Computed values

- PdTe2, sheet, +1% biaxial strain in its plane: r2SCAN calculated band gap 1.43 eV
- orthorhombic ordered Mg0.5Zn0.5O (space group Pmn21, no. 31), uniaxial [010] strain of +3%, laterally clamped: mBJ calculated band gap 3.40 eV; vs expt.: Mg0.5Zn0.5O (alloy): band gap = 4.5 eV (film, metastable solid solution)
- rhombohedral Ag1 Lu1 S2 (space group R-3m, no. 166): PBE0@PBE calculated band gap 3.82 eV
- trigonal As2 Ga1 In2 P1 (space group P3m1, no. 156), ε_[0001] = +2%, uniaxial: PBEsol calculated band gap 0.00 eV